First-principles data

| Formula | Case | Theory | Remark | Lowest eigenvalue of the elastic dipole tensor in charge state -2, with the Fermi level at the VBM (positive for lattice expansion) [eV] | P_2 (principal elastic dipole components ordered P_1 ≤ P_2 ≤ P_3, positive = expansive), q = -2, E_F = E_VBM [eV] | Largest elastic dipole eigenvalue at charge -2, Fermi energy at the valence-band maximum (positive if the lattice expands) [eV] |
|---|---|---|---|---|---|---|
| monoclinic zirconia | Ga_{Zr}-F_{i} pair, in its lowest form at each charge | DD-r2SCAN | not checked against measurements | -8.1 | -4.0 | 7.0 |